Simulation summary

When ZnSiSb2 [I-42d] (-0.5% biaxial strain in the (100) plane) is calculated with r2SCAN, the lowest optical phonon at the zone centre (negative if imaginary) is 59.69 cm⁻¹.
When Cu2InScO4 [P2/m] (on the lattice of Cu2InAlO4) is calculated with DD-PBE0, the calculated band gap is 3.25 eV.
When tetragonal CaY$_{2}$InN [P4/mmm] is calculated with LDA, the formation energy is -1.17 eV per atom.
When Cd3Hg2Te5 [R3m] is calculated with HSE06, the formation energy is -0.47 eV per atom.
We ran GAM on Sn5Ge4Si [I-4] and found that its density of states within about 0.4 eV of the Fermi level is 0.061 states/eV per atom and its energy of mixing from Ge9Si and Sn9Si in the I-4 structure is 30.26 meV/atom.
When monoclinic In$_{2}$Ga$_{2}$AsSbP$_{2}$ [Pm] (at 1 gigapascals) is calculated with r2SCAN (remark: without LO-TO splitting), the highest zone-center phonon is 362 cm⁻¹.
We ran rev-vdW-DF2 on rhombohedral RaIn$_{2}$Br$_{6}$ [R3] and found that its volume is 39.3 Å³ per atom.
When tetragonal LiSr$_{2}$AsO [P4/mmm] is calculated with r2SCAN, the electron effective mass is 0.21 electron masses.